r²SCAN + Landauer transport predicts that the (120) twin GB in NiSi (MnP prototype) (remark: this method missed its lab check on pure metals' clean boundaries) has an area-normalized resistance of 1.77 fΩ m², an average reflection probability R of 51.2 % and a conductance per area from the Landauer formula of 0.2887 ×10¹⁵ S/m².
LAK + Landauer transport predicts that the (40-41) twin GB in TaN (WC prototype) (remark: the same calculation in r2SCAN missed its lab check on pure metals' clean boundaries; a lower structure may exist; sensitive to the cell, as the crystal has few channels) has an area-normalized resistance of 97.8 fΩ m², an average reflection probability R of 73.6 % and a conductance per area from the Landauer formula of 0.007523 ×10¹⁵ S/m².
LAK + Landauer transport gives the fcc Rh(111) / FeB-type TiSi(010) junction (listed from the bottom up, matched at 15:3 surface cells, strained by up to 1.9%, each crystal's close-packed rows turned from the last one's by 8°) (remark: the same calculation in r2SCAN missed its lab check on sharp joins of pure metals; an idealized interface; a lower structure may exist) an area-normalized resistance of 4.55 fΩ m², a mean probability of electron backscattering into the lower Rh for incidence from that side of 93.3 %, an average reflection probability of electrons arriving from the overlying TiSi of 41.5 % and a conductance per area from the Landauer formula of 0.1481 ×10¹⁵ S/m².
r²SCAN + Landauer transport predicts that the Σ21 (541)[-111] symmetric tilt grain boundary in fcc Cu (remark: this method missed its lab check) has an area-normalized resistance of 0.115 fΩ m², an average reflection probability R of 11.8 % and a conductance per area from the Landauer formula of 1.026 ×10¹⁵ S/m².
LAK + Landauer transport gives the (31-44) twin GB in MoP (WC prototype) (remark: the same calculation in r2SCAN missed its lab check on pure metals' clean boundaries) an area-normalized resistance of 1.84 fΩ m², an average reflection probability R of 55.5 % and a conductance per area from the Landauer formula of 0.3012 ×10¹⁵ S/m².
PBEsol + Landauer transport predicts that the Cu(111)–Rh(111) junction of two fcc metals (written bottom/top, 16:13 surface unit cells matched, mismatch strain up to 2.2%, each crystal twisted by 14° from the previous one (close-packed rows)) (remark: the same calculation in r2SCAN missed its lab check; an idealized interface) has an area-normalized resistance of 0.469 fΩ m², a mean probability of electron backscattering into the lower Cu for incidence from that side of 22.2 %, an average electron reflection coefficient, incident from the top Rh of 59.4 % and a conductance per area from the Landauer formula of 0.8705 ×10¹⁵ S/m².
LAK + Landauer transport predicts that the fcc Cu(111) / 7 atomic planes of Ta-terminated WC-type TaN(0001) / fcc Cu(111) junction (listed from the bottom up, matched at 4:3:4 surface cells, strained by up to 0.4%, each crystal's close-packed rows turned from the last one's by 30° then 30°, the two leads twinned) (remark: the same calculation in r2SCAN missed its lab check on sharp joins of pure metals; an idealized interface; tunneling, so only an order of magnitude) has an area-normalized resistance of 342 fΩ m², an average reflection probability R of 99.7 % and a conductance per area from the Landauer formula of 0.002915 ×10¹⁵ S/m².
LAK + Landauer transport gives the fcc-Rh(111)/bcc-Mo(110) (4 ML)/fcc-Rh(111) junction (written from the bottom layer up, lattice-matched with 6:5:6 surface cells, strains up to 3%, close-packed rows misoriented by 19° at the lower interface and 19° at the upper, upper lead a twin of the lower) (remark: the same calculation in r2SCAN missed its lab check on sharp joins of pure metals; an idealized interface; a lower structure may exist) an area-normalized resistance of 1.73 fΩ m², an average reflection probability R of 79.6 % and a conductance per area from the Landauer formula of 0.4611 ×10¹⁵ S/m².
r²SCAN + Landauer transport gives the C40 TaSi2(0001) / 4 atomic planes of hcp Ru(0001) / C40 TaSi2(0001) junction (bottom-up, matched 1:3:1 in-plane cells, ≤ 1.3% lattice strain, aligned close-packed directions) (remark: this method missed its lab check on sharp joins of pure metals; an idealized interface; a lower structure may exist) an area-normalized resistance of 4.75 fΩ m², an average reflection probability R of 61.4 % and a conductance per area from the Landauer formula of 0.1292 ×10¹⁵ S/m².
r²SCAN + Landauer transport predicts that the Σ5 (11 7 0)/(13 1 0)[001] asymmetric tilt grain boundary in bcc Mo (remark: this method missed its lab check; may not be converged) has an area-normalized resistance of 0.882 fΩ m², a mean reflection coefficient for electrons arriving from the (11 7 0) grain of 50.9 %, a mean reflection coefficient for electrons arriving from the (13 1 0) grain of 52.6 % and a conductance per area from the Landauer formula of 0.5865 ×10¹⁵ S/m².
r²SCAN + Landauer transport gives the fcc Ir(001) / 6.8 C atoms per nm² / fcc Ir(001) junction (listed from the bottom up, close-packed rows parallel) (remark: this method missed its lab check on sharp joins of pure metals; an idealized interface) an area-normalized resistance of 0.265 fΩ m², an average reflection probability R of 34.8 % and a conductance per area from the Landauer formula of 1.315 ×10¹⁵ S/m².
LAK + Landauer transport predicts that the fcc Cu(111) / Al-terminated θ-CuAl2(110) junction (listed from the bottom up, matched at 4:1 surface cells, strained by up to 2.7%, each crystal's close-packed rows turned from the last one's by 28°) (remark: the same calculation in r2SCAN missed its lab check on sharp joins of pure metals; an idealized interface; may not be converged) has an area-normalized resistance of 0.726 fΩ m², a mean probability of electron backscattering into the lower Cu for incidence from that side of 48.8 %, an average reflection probability of electrons arriving from the overlying CuAl2 of 34.7 % and a conductance per area from the Landauer formula of 0.5750 ×10¹⁵ S/m².
r²SCAN + Landauer transport predicts that the Σ3 (11-1)/(-1-15)[1-10] asymmetric tilt grain boundary in fcc Ag (remark: this method missed its lab check; a lower structure may exist; may depend on the cell's size; the boundary is a wide layer) has an area-normalized resistance of 0.146 fΩ m², an average reflection probability R of 11.3 % and a conductance per area from the Landauer formula of 0.7702 ×10¹⁵ S/m².
PBEsol + Landauer transport predicts that an interlayer of fluorine (8 atoms/nm²) sandwiched between Si-terminated (111) surfaces of fluorite-structure NiSi2 (listed from the bottom up, close-packed rows parallel, the two leads twinned) (remark: the same calculation in r2SCAN missed its lab check on sharp joins of pure metals; an idealized interface; a lower structure may exist) has an area-normalized resistance of 10.8 fΩ m², an average reflection probability R of 86.8 % and a conductance per area from the Landauer formula of 0.08072 ×10¹⁵ S/m².
r²SCAN + Landauer transport gives the (31-44) twin boundary in WC-type WC (remark: this method missed its lab check on pure metals' clean boundaries) an area-normalized resistance of 5.87 fΩ m², an average reflection probability R of 61.3 % and a conductance per area from the Landauer formula of 0.1045 ×10¹⁵ S/m².
LAK + Landauer transport gives the N-terminated rock-salt TiN(111) / C54 TiSi2(001) junction (bottom-to-top sequence, commensurate at 7:3 surface unit cells, largest strain 2.3%, close-packed rows of consecutive crystals misoriented by 18°, indexed with a < b < c) (remark: the same calculation in r2SCAN missed its lab check on sharp joins of pure metals; an idealized interface; a lower structure may exist) an area-normalized resistance of 2.62 fΩ m², an avg. electron reflectance as seen from the bottom TiN side of 80.7 %, an average reflection probability of electrons arriving from the overlying TiSi2 of 53.7 % and a conductance per area from the Landauer formula of 0.2561 ×10¹⁵ S/m².
PBEsol + Landauer transport predicts that the antiphase boundary on (1 1 1) with displacement vector 1/2[1 -1 0] in L12 Al3Lu (remark: the same calculation in r2SCAN missed its lab check on pure metals' clean boundaries) has an area-normalized resistance of 1.27 fΩ m², an average reflection probability R of 42.4 % and a conductance per area from the Landauer formula of 0.3331 ×10¹⁵ S/m².
r²SCAN + Landauer transport predicts that the Σ41 (443)[1-10] symmetric tilt grain boundary in fcc Al (remark: this method missed its lab check) has an area-normalized resistance of 0.331 fΩ m², an average reflection probability R of 31.5 % and a conductance per area from the Landauer formula of 0.9536 ×10¹⁵ S/m².
PBEsol + Landauer transport gives the Re(0001)/Rh(111) interface (hcp/fcc) (stacking listed from the bottom, up to 1.3% strain, close-packed rows aligned) (remark: the same calculation in r2SCAN missed its lab check; an idealized interface) an area-normalized resistance of 1.22 fΩ m², a mean probability of electron backscattering into the lower Re for incidence from that side of 64.8 %, an average electron reflection coefficient, incident from the top Rh of 73.9 % and a conductance per area from the Landauer formula of 0.5675 ×10¹⁵ S/m².
PBEsol + Landauer transport predicts that fcc Rh(111) leads across roughly 15 Å of liquid-quenched TiN (lowest total energy of 3 small trial structures, bottom layer first, close-packed directions parallel, both leads aligned with one another) (remark: the same calculation in r2SCAN missed its lab check on sharp joins of pure metals; a learned potential made the glass; the film is partly ordered) has an area-normalized resistance of 6.01 fΩ m², an average reflection probability R of 93.0 % and a conductance per area from the Landauer formula of 0.1546 ×10¹⁵ S/m².
PBEsol with spin–orbit coupling + Landauer transport gives the Mo(110)/PtAl(001) (bcc/B20) heterostructure (written bottom/top, 20:6 surface unit cells matched, mismatch strain up to 1%, each crystal twisted by 6° from the previous one (close-packed rows)) (remark: the same calculation in r2SCAN missed its lab check on sharp joins of pure metals; an idealized interface; sensitive to the cell, as the crystal has few channels) an area-normalized resistance of 7.25 fΩ m², a mean probability of electron backscattering into the lower Mo for incidence from that side of 91.7 %, an average reflection probability of electrons arriving from the overlying PtAl of 47.8 % and a conductance per area from the Landauer formula of 0.09627 ×10¹⁵ S/m².
r²SCAN + Landauer transport gives the Σ61 (650)[001] symmetric tilt grain boundary in fcc Rh (remark: this method missed its lab check; a lower structure may exist; may depend on the cell's size; may not be converged) an area-normalized resistance of 0.178 fΩ m², an average reflection probability R of 29.3 % and a conductance per area from the Landauer formula of 1.646 ×10¹⁵ S/m².
r²SCAN + Landauer transport predicts that the Σ11 (113)[1-10] symmetric tilt grain boundary in rock-salt ZrN (remark: this method missed its lab check on pure metals' clean boundaries; may not be converged) has an area-normalized resistance of 4.95 fΩ m², an average reflection probability R of 84.6 % and a conductance per area from the Landauer formula of 0.1710 ×10¹⁵ S/m².
PBEsol + Landauer transport predicts that Si substituting for Mo at the asymmetric 60° grain boundary (-9 3 4)/(-5 -1 20) in C11b MoSi2 (lowest arrangement found, 1.66 antisite atoms per nm²) (remark: the same calculation in r2SCAN missed its lab check on pure metals' clean boundaries; sensitive to the cell, as the crystal has few channels) has an area-normalized resistance of 47.9 fΩ m², a mean reflection coefficient for electrons arriving from the (-9 3 4) grain of 85.9 %, a mean reflection coefficient for electrons arriving from the (-5 -1 20) grain of 88.4 % and a conductance per area from the Landauer formula of 0.01820 ×10¹⁵ S/m².
PBEsol + Landauer transport predicts that the bcc Mo(110) / about 7 Å of melt-quenched MoO3 / bcc Mo(110) junction (the lowest in energy of 3 small samples, listed from the bottom up, close-packed rows parallel) (remark: the same calculation in r2SCAN missed its lab check on sharp joins of pure metals; a learned potential made the glass; the film has reacted with the leads; its magnetic state is unsure) has an area-normalized resistance of 5.95 fΩ m², an average reflection probability R of 87.7 % and a conductance per area from the Landauer formula of 0.1473 ×10¹⁵ S/m².
PBEsol with spin–orbit coupling + Landauer transport predicts that the Σ19 (532)[-111] symmetric tilt grain boundary in bcc W (remark: the same calculation in r2SCAN missed its lab check) has an area-normalized resistance of 1.31 fΩ m², an average reflection probability R of 50.5 % and a conductance per area from the Landauer formula of 0.3856 ×10¹⁵ S/m².
r²SCAN + Landauer transport predicts that the Σ43 (335)[1-10] symmetric tilt grain boundary in fluorite CoSi2 (remark: this method missed its lab check on pure metals' clean boundaries) has an area-normalized resistance of 3.04 fΩ m², an average reflection probability R of 71.3 % and a conductance per area from the Landauer formula of 0.2345 ×10¹⁵ S/m².
LAK + Landauer transport predicts that the Σ51 (772)[1-10] symmetric tilt grain boundary in bcc Ta (remark: the same calculation in r2SCAN missed its lab check; may depend on the cell's size) has an area-normalized resistance of 0.880 fΩ m², an average reflection probability R of 58.9 % and a conductance per area from the Landauer formula of 0.6695 ×10¹⁵ S/m².
r²SCAN + Landauer transport predicts that the Si-terminated fluorite CoSi2(111) / C54 TiSi2(001) junction (bottom-to-top sequence, commensurate at 7:4 surface unit cells, largest strain 2.3%, close-packed rows of consecutive crystals misoriented by 10°, indexed with a < b < c) (remark: this method missed its lab check on sharp joins of pure metals; an idealized interface) has an area-normalized resistance of 2.24 fΩ m², an avg. electron reflectance as seen from the bottom CoSi2 side of 68.8 %, an average reflection probability of electrons arriving from the overlying TiSi2 of 48.9 % and a conductance per area from the Landauer formula of 0.2627 ×10¹⁵ S/m².
PBEsol + Landauer transport predicts that the Ni-on-Al substitutional defect at a CsCl-type NiAl asymmetric grain boundary (Σ27, 35.4°, (1 -4 1)/(-11 -4 5)) (7.66 antisite defects per nm², lowest-energy structure found) (remark: the same calculation in r2SCAN missed its lab check on pure metals' clean boundaries; may depend on the cell's size) has an area-normalized resistance of 0.907 fΩ m², a mean reflection coefficient for electrons arriving from the (1 -4 1) grain of 47.4 %, a mean reflection coefficient for electrons arriving from the (-11 -4 5) grain of 48.7 % and a conductance per area from the Landauer formula of 0.5298 ×10¹⁵ S/m².
LAK + Landauer transport gives the 56° asymmetrical (5 -1 2)/(2 -1 -1) grain boundary of TiSi (FeB structure) (remark: the same calculation in r2SCAN missed its lab check on pure metals' clean boundaries; a lower structure may exist) an area-normalized resistance of 6.19 fΩ m², an average reflection probability R of 59.5 % and a conductance per area from the Landauer formula of 0.09612 ×10¹⁵ S/m².
LAK + Landauer transport gives the asymmetric 58° (5 -7 2 11)/(5 -3 -2 -1) grain boundary in hcp Ru (remark: the same calculation in r2SCAN missed its lab check) an area-normalized resistance of 0.836 fΩ m², a mean reflection coefficient for electrons arriving from the (5 -7 2 11) grain of 60.3 %, a mean reflection coefficient for electrons arriving from the (5 -3 -2 -1) grain of 54.4 % and a conductance per area from the Landauer formula of 0.6858 ×10¹⁵ S/m².